First-principles data

amorphous InGaZnO4 of low density (5.53 g/cm³), hydroxyl's O at interstitial H (charge +1) by r²SCAN with half a core hole (remark: such values missed their lab check; a learned potential made the glass; some sites aren't minima in HSE06; some sites include a lasting rearrangement of the glass) -> mean O K-edge absorption onset over 16 sites (cross-section threshold 0.25 Mb, 1 eV broadening, calibrated to the measured ZnO peak) 533.79 eV, oxygen K-edge X-ray absorption threshold, lowest of 16 sites, taken where the cross section reaches 0.25 Mb with 1 eV broadening and calibration against the measured peak of ZnO 532.70 eV, O K-edge onset (σ = 0.25 Mb, 1 eV broadening, calibrated to expt. ZnO peak, max. of 16 sites) 534.97 eV, SD (1σ) of the O K-edge XANES onset energy over 16 sites 0.70 eV, O K-edge XAS centroid (528–548 eV, 1 eV broadening, calibrated to the measured ZnO peak, averaged over 16 sites) 540.22 eV, O K-edge absorption centroid (528–548 eV, 1 eV broadening, calibrated to the measured ZnO peak, minimum over 16 sites) 539.79 eV
a-InGaO (In:Ga = 1:1), O atom (of a hydroxyl; neighbours Ga at 1.93 Å (which has 5 O), In at 2.12 Å (5 O); H at 0.993 Å; 0.99 Å from the defect) at interstitial H (charge +1; as a hydroxyl; nearest metals Ga at 2.4 Å, In at 2.6 Å, In at 2.6 Å, In at 2.9 Å and In at 3.2 Å), broadening = 1 eV, energy calibrated to expt. ZnO peak by r²SCAN with a full core hole (remark: such values missed their lab check; a learned potential made the glass) -> O K-edge XANES onset energy at σ = 0.25 Mb 533.25 eV, O K-edge XAS centroid (528–548 eV) 539.53 eV, photon energy of the 1st of 2 absorption maxima at the oxygen K edge 538.5 eV, photon energy of O K-edge absorption peak 2 of 2 546.4 eV
In-Ga-Zn oxide (amorphous, 1:1:4 metal atomic ratio), O atom (neighbours Ga at 1.86 Å (which has 4 O), Ga at 1.91 Å (4 O), Zn at 2.06 Å (4 O)), pristine structure from quench run 3, 1 eV line broadening, absolute energy scale set by the measured peak of ZnO by LAK with a full core hole on r²SCAN geometries (remark: such values missed their lab check; a learned potential made the glass) -> O K-edge XANES onset energy at σ = 0.25 Mb 532.75 eV, O K-edge XAS centroid (528–548 eV) 538.27 eV, photon energy of the 1st of 2 absorption maxima at the oxygen K edge 534.7 eV, photon energy of O K-edge absorption peak 2 of 2 537.1 eV
In-Ga-Zn oxide (amorphous, 5:1:6 metal atomic ratio), O atom (neighbours Zn at 2.01 Å (which has 4 O), Zn at 2.04 Å (4 O), In at 2.09 Å (5 O), In at 2.12 Å (6 O)), pristine structure from quench run 4, 1 eV line broadening, absolute energy scale set by the measured peak of ZnO by r²SCAN with half a core hole (remark: such values missed their lab check; a learned potential made the glass) -> O K-edge XANES onset energy at σ = 0.25 Mb 531.61 eV, O K-edge XAS centroid (528–548 eV) 539.00 eV, photon energy of the 1st of 4 absorption maxima at the oxygen K edge 534.0 eV, photon energy of O K-edge absorption peak 2 of 4 536.1 eV, O K-edge XANES peak position (peak 3 of 4) 539.6 eV, location of the 4th of 4 maxima in the O K-edge absorption cross-section 545.4 eV
In-Ga-Zn oxide (amorphous, 1:3:6 metal atomic ratio), random O atom, without defects by LAK with a full core hole on r²SCAN geometries (remark: such values missed their lab check; a learned potential made the glass) -> photon energy at which the O K-edge cross-section first reaches 0.25 Mb, averaged over the 5 sites bonded to 1 Ga and 3 Zn (1 eV broadening, calibrated to the measured ZnO peak) 532.45 eV, photon energy at which the O K-edge absorption cross-section rises to 0.25 Mb (mean of the 6 sites where the absorber is bonded to 1 In, 1 Ga and 2 Zn, 1 eV broadening, calibrated on the experimental ZnO peak) 532.04 eV, photon energy at which the O K-edge cross-section first reaches 0.25 Mb, averaged over the 3 sites bonded to 1 In and 3 Zn (1 eV broadening, calibrated to the measured ZnO peak) 531.96 eV, O K-edge XAS centroid (528–548 eV, 1 eV broadening, calibrated to the measured ZnO peak, averaged over 32 sites) 538.55 eV, O K-edge absorption centroid (528–548 eV, 1 eV broadening, calibrated to the measured ZnO peak, minimum over 32 sites) 538.06 eV, highest of 32 site-resolved oxygen K-edge absorption centroids (taken from 528 to 548 eV, spectra broadened by 1 eV and calibrated to the experimental ZnO peak) 538.81 eV